First-principles data

[DFT-PBE] V2NbN3 [P-6m2], neutral Nb vacancy, 24-atom cell, chemical potentials of the pure elements: E_f = 3.3 eV
[DFT-PBEsol] Sn2STe [R-3m], (11-20) surface, 8.5 Å thick film: electron affinity χ = 3.9 eV
[DFT-r2SCAN] NiAg3In8 [P422]: density of states within about 0.4 eV of the Fermi energy = 0.372 states/eV per atom, mixing enthalpy with respect to I4/mcm AgIn2 and I4/mcm NiIn2 = 16.99 meV per atom
[DFT-PBEsol] ditantalum nitride [P-31m], neutral N vacancy (site 1 of 2), 27-atom supercell: density of states within about 0.4 eV of the Fermi energy = 0.466 states/eV per atom
[SevenNet-l3i5 (machine-learned potential)] ilmenite-type magnesium metastannate: volume = 12 Å³ per atom
[DFT-PBEsol] LiAsSe2 [C2/m]: cell length a = 7.695 Å, b = 7.679 Å, cell parameter along the c axis = 5.568 Å, mass density = 4.848 g/cm³, ⟨dNN⟩ = 2.493 Å, ∠(a, c) of the conventional cell = 93.23 deg
[DFT-HSE06] Cs2TiPCl [P-6m2], (11-20) surface, 4.3 Å thick film (remark: doubtful: this k-mesh is coarse for a metal): valence band maximum below the vacuum level = 3.5 eV
[DFT-PBE] NaH2OCl [Cmcm]: E_f = -1.3 eV atom⁻¹
[DFT-PBE] zinc-blende GeC [F-43m]: cell length a = 4.616 Å
[DFT-PBEsol] wurtzite zinc oxide, neutral Zn vacancy, 36-atom simulation cell, Zn-rich chemical potentials: E_f = 5.4 eV
[DFT-PBEsol] KTiZrSnO6 [Cm]: average distance from Sn to its 4 nearest neighbors = 2.097 Å, average distance from Zr to its 4 nearest neighbors = 1.959 Å
[DFT-PBEsol] In2Ga3AlAs6 [P3m1], neutral Ga-on-In antisite (site 1 of 2), 36-atom cell: mean outward relaxation of the nearest neighbours around the defect = -0.124 Å, largest displacement of a host atom = 0.140 Å
[rev-vdW-DF2] 2H-tungsten ditelluride, free-standing 2D crystal, thickness of 4 layers: valence band maximum below the vacuum level = 4.8 eV
[PET-OMat-S (machine-learned potential)] TiMo2 [P2_1/m]: lowest zone-centre optic mode frequency (negative when imaginary) = 126.5 cm⁻¹
[DFT-PBEsol] Sn2CGe [P6_3mc]: theoretical bandgap = 0.0 eV
[DFT-PBE] Sc2Al, slab model of the (10-10) surface, ~13 Å thick: work function φ = 3.8 eV